Technetium replacing aluminum in AlN (aluminum nitride) (lowest-energy structure taken separately for each charge) was studied in HSE06 (remark: not checked against measurements), where its lowest principal value of the elastic dipole (positive if it expands the crystal) (charge 0) equals 0.8 eV, its middle principal value of the elastic dipole (positive if it expands the crystal) (charge 0) equals 8.2 eV and its highest principal value of the elastic dipole (positive if it expands the crystal) (charge 0) equals 8.2 eV.
The vacancy–silicon complex (Vac_C–Si_C) in diamond (C) (lowest-energy structure taken separately for each charge) was studied in HSE06, where its lowest principal value of the elastic dipole (positive if it expands the crystal) (charge 0) equals -18.7 eV, its middle principal value of the elastic dipole (positive if it expands the crystal) (charge 0) equals 23.3 eV and its highest principal value of the elastic dipole (positive if it expands the crystal) (charge 0) equals 23.3 eV.
Within r2SCAN, C on Si's site next to interstitial Cu in α-quartz SiO2 (P3221) (in its lowest form at each charge) (remark: the supercell may bias an open shell's anisotropy; not checked against measurements) is found to have a lowest principal value of the elastic dipole (positive if it expands the crystal) (charge 0) of -2.6 eV, a middle principal value of the elastic dipole (positive if it expands the crystal) (charge 0) of 8.0 eV and a highest principal value of the elastic dipole (positive if it expands the crystal) (charge 0) of 11.8 eV.
Within r2SCAN, the hydrogen–vacancy complex (H_i–Vac_O) in baddeleyite (ZrO2) (lowest-energy structure taken separately for each charge) (remark: the supercell may bias an open shell's anisotropy; not checked against measurements) is found to have a lowest principal value of the elastic dipole (positive if it expands the crystal) (charge -2, Fermi level at the valence band top) of -3.8 eV, a middle principal value of the elastic dipole (positive if it expands the crystal) (charge -2, Fermi level at the valence band top) of 1.9 eV and a highest principal value of the elastic dipole (positive if it expands the crystal) (charge -2, Fermi level at the valence band top) of 11.4 eV.
Within HSE06, titanium replacing gallium in GaN (gallium nitride) (lowest-energy structure taken separately for each charge) (remark: not checked against measurements) is found to have a lowest principal value of the elastic dipole (positive if it expands the crystal) (charge 0) of 2.5 eV, a middle principal value of the elastic dipole (positive if it expands the crystal) (charge 0) of 4.2 eV and a highest principal value of the elastic dipole (positive if it expands the crystal) (charge 0) of 6.2 eV.
B on C's site next to N on C's site in 4H-SiC (P63mc) (in its lowest form at each charge) was studied in r2SCAN (remark: not checked against measurements), where its lowest principal value of the elastic dipole (positive if it expands the crystal) (charge +1, Fermi level at the valence band top) equals -1.7 eV, its middle principal value of the elastic dipole (positive if it expands the crystal) (charge +1, Fermi level at the valence band top) equals 2.7 eV and its highest principal value of the elastic dipole (positive if it expands the crystal) (charge +1, Fermi level at the valence band top) equals 7.9 eV.
Within RPBE, the vacancy–molybdenum complex (Vac_Ti–Mo_Ti) in alpha-Ti (lowest-energy structure on the migration pathway) (remark: a rival form or path lies close; the same calculation in PBEsol missed its lab check) is found to have a lowest principal value of the elastic dipole (positive if it expands the crystal) of -10.3 eV, a middle principal value of the elastic dipole (positive if it expands the crystal) of -7.8 eV and a highest principal value of the elastic dipole (positive if it expands the crystal) of 0.1 eV.
Within HSEsol, Ga on Sn's site in rutile SnO2 (P42/mnm) (in its lowest form at each charge) (remark: not checked against measurements) is found to have a lowest principal value of the elastic dipole (positive if it expands the crystal) (charge -1, Fermi level at the valence band top) of -8.4 eV, a middle principal value of the elastic dipole (positive if it expands the crystal) (charge -1, Fermi level at the valence band top) of -5.7 eV and a highest principal value of the elastic dipole (positive if it expands the crystal) (charge -1, Fermi level at the valence band top) of -3.9 eV.
The fluorine–sulfur complex (F_i–S_Si) in Si (lowest-energy structure taken separately for each charge) was studied in r2SCAN, where its lowest principal value of the elastic dipole (positive if it expands the crystal) (charge +1, Fermi level at the valence band top) equals 0.2 eV, its middle principal value of the elastic dipole (positive if it expands the crystal) (charge +1, Fermi level at the valence band top) equals 0.2 eV and its highest principal value of the elastic dipole (positive if it expands the crystal) (charge +1, Fermi level at the valence band top) equals 20.6 eV.
Within DD-r²SCAN, Cu on In's site in zinc-blende InP (F-43m) (in its lowest form at each charge) is found to have a lowest principal value of the elastic dipole (positive if it expands the crystal) (charge -1, Fermi level at the valence band top) of -10.5 eV, a middle principal value of the elastic dipole (positive if it expands the crystal) (charge -1, Fermi level at the valence band top) of -6.4 eV and a highest principal value of the elastic dipole (positive if it expands the crystal) (charge -1, Fermi level at the valence band top) of -6.4 eV.
The fluorine–carbon complex (F_O–C_O) in monoclinic HfO2 (lowest-energy structure taken separately for each charge) was studied in DD-r²SCAN (remark: the supercell may bias an open shell's anisotropy; not checked against measurements), where its lowest principal value of the elastic dipole (positive if it expands the crystal) (charge +2, Fermi level at the valence band top) equals -2.0 eV, its middle principal value of the elastic dipole (positive if it expands the crystal) (charge +2, Fermi level at the valence band top) equals 6.7 eV and its highest principal value of the elastic dipole (positive if it expands the crystal) (charge +2, Fermi level at the valence band top) equals 8.9 eV.
Within r2SCAN, an interstitial hydrogen atom in zinc blende ZnS (No. 216) (lowest-energy structure on the migration pathway) (remark: not checked against measurements) is found to have a lowest principal value of the elastic dipole (positive if it expands the crystal) (charge +1, Fermi level at the valence band top) of 5.9 eV, a middle principal value of the elastic dipole (positive if it expands the crystal) (charge +1, Fermi level at the valence band top) of 5.9 eV and a highest principal value of the elastic dipole (positive if it expands the crystal) (charge +1, Fermi level at the valence band top) of 8.6 eV.
Within HSE06, niobium replacing gallium in monoclinic InGaZnO4 (indium gallium zinc oxide) (No. 10) (cation-ordered structure, lowest-energy configuration for each charge state) (remark: not checked against measurements) is found to have a lowest principal value of the elastic dipole (positive if it expands the crystal) (charge +2, Fermi level at the valence band top) of 5.6 eV, a middle principal value of the elastic dipole (positive if it expands the crystal) (charge +2, Fermi level at the valence band top) of 8.5 eV and a highest principal value of the elastic dipole (positive if it expands the crystal) (charge +2, Fermi level at the valence band top) of 18.9 eV.
The vacancy–titanium complex (Vac_Ge–Ti_Ge) in argutite (GeO2) (lowest-energy structure on the migration pathway) was studied in r2SCAN (remark: a rival form or path lies close; not checked against measurements), where its lowest principal value of the elastic dipole (positive if it expands the crystal) (charge -4, Fermi level at the valence band top) equals 12.7 eV, its middle principal value of the elastic dipole (positive if it expands the crystal) (charge -4, Fermi level at the valence band top) equals 21.4 eV and its highest principal value of the elastic dipole (positive if it expands the crystal) (charge -4, Fermi level at the valence band top) equals 25.6 eV.
Silver replacing aluminum in L12 ScAl3 (No. 221) was studied in RPBE (remark: not checked against measurements), where its lowest principal value of the elastic dipole (positive if it expands the crystal) equals 0.5 eV, its middle principal value of the elastic dipole (positive if it expands the crystal) equals 1.9 eV and its highest principal value of the elastic dipole (positive if it expands the crystal) equals 1.9 eV.
The oxygen self-interstitial in alpha-Al2O3 (No. 167) (lowest-energy structure taken separately for each charge) was studied in DD-r²SCAN (remark: not checked against measurements), where its lowest principal value of the elastic dipole (positive if it expands the crystal) (charge -2, Fermi level at the valence band top) equals 2.2 eV, its middle principal value of the elastic dipole (positive if it expands the crystal) (charge -2, Fermi level at the valence band top) equals 27.8 eV and its highest principal value of the elastic dipole (positive if it expands the crystal) (charge -2, Fermi level at the valence band top) equals 29.9 eV.